| crystal | space group | case | functional | result |
|---|---|---|---|---|
| LiBH3 | C2/m | - | r2SCAN+rVV10 | bulk modulus 34 GPa |
| VRe2O9 | P4/ncc | - | r2SCAN+rVV10 | ρ 6.02 g/cm³; energy relative to competing phases 17 meV/atom; crystal binding energy relative to isolated atoms 5.80 eV atom⁻¹ |
| KEu2Cl7 | P21/c | - | HSE06 | theoretical band gap 2.2 eV |
| Cr2V2C3 | Cmcm | double counting: fixed, bands: pbesol, kelvin: 600 | PBEsol+DMFT at 600 K with a fixed double counting, paramagnetic | charge gap of the paramagnetic DMFT solution 0.0 eV; mass enhancement m*/m from DFT+DMFT 1.40; electronic specific heat coefficient γ per formula unit from dynamical mean-field theory 21.7 mJ/(mol K²); long-time local moment from DMFT 0.59 μ_B; instantaneous local moment (DFT+DMFT) 2.046 μ_B |
| delta-yttrium sesquisulfide | - | (1 0 -3) facet | r2SCAN+rVV10 | specific surface energy 0.7 J m-2 |
| post-perovskite sodium magnesium trifluoride | - | - | diffusion Monte Carlo on cohesion (with LDA's fixed nodes) | cohesive energy E_coh from diffusion quantum Monte Carlo 4.54 eV atom⁻¹ |
| ScZr2N3 | C2/m | - | r2SCAN | ρ 6.31 g/cm³; energy relative to competing phases 5 meV/atom; crystal binding energy relative to isolated atoms 7.01 eV atom⁻¹; DOS(E_F) 0.27 per eV per atom |
| Al3NiZr2 | R-3m | (10-14) facet, ISPIN = 1 | PBEsol | specific surface energy 2.1 J m-2 |